Simulation summary

InGaZnO<sub>4</sub> (amorphous, low density, 5.53 g/cm³), O atom (bonded to 1 In, 1 Ga and 1 Zn at 1.83 to 2.23 Å), defect-free, melt-quenched sample 3; LAK on r2SCAN geometries (remark: such values missed their lab check; a learned potential made the glass); quadrupole coupling C_Q of ¹⁷O: -3.16 MHz